Computed values

r²SCAN+rVV10 predicts that Ba<sub>4</sub>As<sub>2</sub>S (I-42d) has a first-neighbor distance r(Ba–As) of 3.22 Å and a first-neighbor distance r(Ba–S) of 3.23 Å.